Calculated properties

compound, system, method, remark, initial-state O 1s core-level binding energy shift relative to the O average in the defect-free film [eV], defect-induced initial-state shift in the O 1s binding energy of the same atom [eV]
amorphous InGaZnO4 of low density (4.75 g/cm³), "O atom (bonded to 2 In and 2 Zn; 3.75 Å from the defect) at interstitial H (charge -1; as a hydroxyl; nearest metals Ga at 2.4 Å, Zn at 2.6 Å, In at 2.8 Å, Zn at 3.3 Å and Zn at 3.4 Å)", r2SCAN, "not checked against measurements; a learned potential made the glass; metals trap two of the electrons, and in HSE06 such forms are almost never as stable as charge +1; includes a lasting rearrangement of the glass; without the cell's charged background, about 0.2 eV higher per unit of positive charge; with the core hole its sign may differ", 0.20, -0.08